Computed values

According to HSE06 on r2SCAN geometries, an O atom (bonded to 2 In and 1 Ga at 1.82 to 2.14 Å) in a-InGaZnO4 at a low density of 4.75 g/cm³ (defect-free, quenched sample 7) (remark: such values missed their lab check; a learned potential made the glass) has a ¹⁷O C_Q of 4.50 MHz.